crystal	space group	system	theory	remark	result
orthorhombic K1 O5 Ru1 Sr2	Immm	-	GGA-PBEsol	not the ground state	volume 14.8 Å³ per atom
monoclinic Cl4 Cr1 Li2	C2/c	neutral oxygen interstitial defect, periodic cell with 28 atoms	TPSS	not the ground state; doubtful	net μ_spin per cell 1.945 Bohr magnetons; maximum spin magnetic moment on a single atom 3.660 Bohr magnetons
tetragonal Al1 Cd1 Pd6	P4/mmm	-	r²SCAN	-	density of states within about 0.4 eV of the Fermi energy 0.757 states/eV per atom
cubic In7 Ni3	Im-3m	neutral indium monovacancy (4-fold site), Ni-rich environment, 40 atoms per supercell	BEEF-vdW	doubtful: it includes the strain energy of another functional's geometry	formation enthalpy 1.40 eV
Hf5Ge3	P63/mcm	In substituting for Hf (8-fold site), 1 in 20	DFT-LDA	-	density of states within about 0.4 eV of the Fermi energy 0.561 states/eV per atom
hexagonal As4 Rh6 Sr1	P-6m2	substitutional antimony impurity at the arsenic site (9-fold site), substituted fraction x = 1/12	r²SCAN	-	energy of substitution 0.37 eV
half-Heusler YbPtSb	-	(110) slab, 11.5 Å thick film	HISS	-	workfunction 3.78 eV
ZrMn2Pd9	P4/mmm	-	GGA-PBEsol	-	cell parameter a 3.904 angstrom; lattice parameter c 11.63 angstrom